Calculated properties

| Crystal | Symmetry | Theory | Calculated optical absorption onset relative to Eg [eV] | Direct optical absorption onset E_onset at 10 μm⁻¹ [eV] | Coefficient of direct absorption for 589 nm light [per μm] | Ideal PCE at 0.5 μm absorber thickness (direct transitions only) [%] |
|---|---|---|---|---|---|---|
| Y₂NiCoO₆ | P2₁/c, no. 14 | r2SCAN+U shifted to the HSE06 gap | 0.32 | 2.14 | 2.9 | 17.2 |
| FeSb₂Se₄ | C2/m, no. 12 | r2SCAN+rVV10 shifted to the HSE06 gap | 0.20 | 2.19 | 6.9 | 25.5 |
| LiPaPd₂As₂ | P3̄m1, no. 164 | r2SCAN shifted to the HSE06 gap | 0.28 | 1.14 | 71 | 20.0 |
| Mn2(SO4)3 | R-3 | r2SCAN+U shifted to the HSE06 gap | 0.01 | 1.69 | 0.00 | 15.7 |
| Ba₄P₃ | Pbam, no. 55 | r2SCAN+rVV10 shifted to the HSE06 gap | 0.46 | 2.32 | 3.4 | 19.3 |
| Sr₂MgHfS₅ | Cmc2₁, no. 36 | r2SCAN shifted to the HSE06 gap | 0.36 | 3.82 | 0.00 | 8.4 |
| Ba₂WN₃ | P1̄, no. 2 | r2SCAN shifted to the HSE06 gap | 0.14 | 2.32 | 8.7 | 28.8 |
| LiNbI₆ | C2/m, no. 12 | r2SCAN+rVV10 shifted to the HSE06 gap | 0.08 | 1.35 | 37 | 29.5 |